First-principles data

Formula & Space group & Case & Functional & Remark & Result \\
\hline
PoCl & C2/m & +0.75% biaxial strain in the (001) plane & r²SCAN+rVV10 & - & strain-induced change in total energy 0.700 meV/atom; mean in-plane normal stress in the tension-positive convention 0.485 GPa \\
rhombohedral Pb2Cd2S3Te & R3m & - & HSE06 & - & calculated energy gap 1.20 eV \\
orthorhombic RaMg2SeS2 & Immm & - & PBEsol & - & K0 54 GPa \\
rhombohedral Sc3GaAlN5 & R3m & - & r2SCAN & - & static εr 11.4 \\
rhombohedral Na4ZnAs2 & R-3m & - & PBE0 & - & calculated minimum direct energy gap 2.022 eV \\
tetragonal BaMn2Sn2 & I4/mmm & shear strain of +0.75% between the [100] and [001] directions & PBEsol & - & magnetization M 0.00 μB/atom \\
ThOI2 & Cm & - & DD-RSH-CAM+SOC & - & calculated energy gap 2.55 eV \\
NbMo4Pt2Cu & P-4m2 & - & MACE-MPA-0 (machine-learned potential) & without LO-TO splitting & ω_max(Γ) 252 cm^-1 \\